First-principles data

[r2SCAN ΔSCF] 4H-silicon carbide (space group P63mc, No. 186), substitutional scandium impurity at the silicon site adjacent to a substitutional vanadium impurity at the silicon site, 4H polytype, charge 0, on the Si site with 4 C at 1.88 to 1.89 Å and the Si site with 4 C at 1.89 to 1.90 Å, atom: V with 4 C at 1.83 to 1.96 Å, part of the defect (remark: such values missed their lab check, which had only other elements): core-level V 2p binding-energy shift (relative to vanadium (V, which isn't a vacancy) on Si's site at charge +1) = -0.71 eV, initial-state part of the V 2p shift (relative to vanadium (V, which isn't a vacancy) on Si's site at charge +1) = -0.74 eV, final-state (screening) part of the V 2p shift (relative to vanadium (V, which isn't a vacancy) on Si's site at charge +1) = 0.03 eV